First-principles data

At the r²SCAN level, the (10-10) Li3Ga2N3 surface in P6_3mc shows a surface energy of 1.01 J m-2.
According to r²SCAN, the (211) surface of GaAlP2 in I-42d has a surface energy of 1.17 J m-2.